Calculated properties

PBE gives Li<sub>4</sub>InGe [P-6m2] an energy of formation of -0.25 eV per atom.
r2SCAN predicts that Ti<sub>3</sub>NbSi<sub>4</sub> [Pmmm] has an energy of formation of -0.48 eV per atom.
PBEsol gives Cs<sub>2</sub>ClBr [P4/mmm] an energy of formation of -1.95 eV per atom.
PET-MAD-S 1.6 (machine-learned potential) predicts that LiCuIBr [R3m] has an energy of formation of -0.96 eV per atom.
PW91 predicts that Be<sub>2</sub>Pb<sub>2</sub>As<sub>3</sub>P [R3m] (remark: doubtful: it includes the strain energy of another functional's geometry) has an energy of formation of 0.13 eV per atom.
LDA predicts that WSn<sub>3</sub>S<sub>7</sub>Se [P3m1] (remark: doubtful: it includes the strain energy of another functional's geometry) has an energy of formation of -0.44 eV per atom.
rev-vdW-DF2 predicts that orthorhombic CuMgO2 [Amm2] has an energy of formation of -1.64 eV per atom.
MS2 gives SnSiO<sub>4</sub> [P321] (remark: doubtful: it includes the strain energy of another functional's geometry) an energy of formation of -1.98 eV per atom.
PBEsol predicts that MgLaYO4 [I4mm] has an energy of formation of -3.24 eV per atom.
rev-vdW-DF2 predicts that WTiS2Se2 [P3m1] has an energy of formation of -0.89 eV per atom.
MACE-MPA-0 (machine-learned potential) predicts that GeSi<sub>2</sub>N<sub>4</sub> [P2<sub>1</sub>/m] has an energy of formation of -0.81 eV per atom.
PBE gives Mn<sub>3</sub>S<sub>4</sub> [Fd-3m] (remark: not the ground state) an energy of formation of -0.53 eV per atom.
PET-MAD-S 1.6 (machine-learned potential) predicts that TiPdAgIn [F-43m] has an energy of formation of -0.18 eV per atom.
PBE predicts that WSiC<sub>2</sub> [Cm] (remark: doubtful: it includes the strain energy of another functional's geometry) has an energy of formation of 0.27 eV per atom.
PET-OMat-S (machine-learned potential) predicts that barium vanadium sulfide [P6<sub>3</sub>/mmc] has an energy of formation of -1.38 eV per atom.
PBE predicts that CoTi<sub>2</sub> [Fm-3m] has an energy of formation of -0.05 eV per atom.
PBE gives Ti2AgIn [P4mm] (remark: doubtful: it includes the strain energy of another functional's geometry) an energy of formation of 0.01 eV per atom.
PBE gives AgCuF<sub>2</sub> [P4/mmm] an energy of formation of -0.80 eV per atom.
rev-vdW-DF2 predicts that Ge2NbAsTe5 [P3m1] has an energy of formation of -0.08 eV per atom.
PBEsol predicts that ScInN<sub>2</sub> [Pmm2] has an energy of formation of -0.93 eV per atom.
PBEsol predicts that Sn2GeSi [Cm] has an energy of formation of 0.15 eV per atom.
AM05 gives lithium hydrosulfide [Pcca] an energy of formation of -0.78 eV per atom. In the lab, LiHS (phase not stated) shows a formation enthalpy of -254.4 kJ/mol.
WC gives Pb2ZrTiO6 [R3m] an energy of formation of -2.55 eV per atom.
LDA predicts that Sn5Ga3 [R-3m] has an energy of formation of 0.15 eV per atom.